V3CAs [No. 63] (compare: mixture) was studied in RPBE against the same mixture relaxed again, where its E_RPBE(compound) − E_RPBE(competing-phase mixture) equals -19 meV/atom.